{"compound": "Ru7Al3", "space_group": "C2/m", "method": "DFT-r2SCAN", "shortest distance from Ru to its first shell of neighbours [Å]": 2.529, "longest distance from Ru to its first shell of neighbours [Å]": 3.106}